crystal & symmetry & system & method & remark & result \\
\hline
bare Ru(0001) & - & reaction FC6H4NH2 → C6H5FN* + H* (by C-H scission), 1.01 nm² cell & RPBE//r2SCAN+rVV10 & not checked against measurements & reaction energy to the adsorbed products, relative to the separated reactants -0.38 eV \\
tetragonal (P42/nmc) HfO2 with Y on 6.25% of the cation sites and compensating vacancies on 1.56% of the O sites & - & clamped to the polar phase's (001) plane at -1% biaxial strain, in its own lowest orientation, one quasi-random Hf30Y2O63 cell & r2SCAN+rVV10 & - & Born effective charge Z* of Y (average) 3.97 e; Born effective charge Z* of Hf (average) 5.24 e; Born effective charge Z* of O (average) -2.62 e \\
amorphous Si3N4 with 4.3×10¹⁴ cm⁻² NH2 and 4.3×10¹⁴ cm⁻² NH & - & dichlorobis(cyclopentadienyl)hafnium adsorbed, 1.16 nm² cell & transition-state theory on r2SCAN+rVV10 & not checked against measurements; one patch of a glass that a learned potential made; the reference surface relaxed to a lower form; the slab has a lower form & Arrhenius E_a for molecular desorption at 250 °C 0.85 eV; lg(A/s⁻¹) for desorption of the undissociated molecule, T = 250 °C 17.8; log10 of the first-order rate constant for molecular desorption in s⁻¹ at 150 °C 7.6; log10 of the first-order rate constant for molecular desorption in s⁻¹ at 250 °C 9.6; log10 of the first-order rate constant for molecular desorption in s⁻¹ at 350 °C 10.9; log10 of the first-order rate constant for molecular desorption in s⁻¹ at 450 °C 11.8 \\
4H-carborundum & P6_3mc, hexagonal & P-for-C substitution neighboring a P-for-Si substitution (P_{C}–P_{Si}), 4H polytype, charge 0, on the C site with 4 Si at 1.88 to 1.90 Å and the Si site with 4 C at 1.88 to 1.89 Å, atom: P with 3 Si at 2.14 to 2.15 Å and 1 P at 2.40 Å, part of the defect & PBEsol ΔSCF on r2SCAN geometries & such values missed their lab check, which had only other elements & P 2p core-level binding energy shift relative to substitutional P on the Si site in charge state +1 -3.82 eV \\